[r²SCAN] ordered ScSb0.5P0.5 [P63/mmc]: volume = 22.0 Å³/atom
[G0W0+BSE] LaAuSO2 [P21], -1.2% biaxial strain in the (001) plane (remark: doubtful): binding energy of the lowest direct exciton = 0.816 eV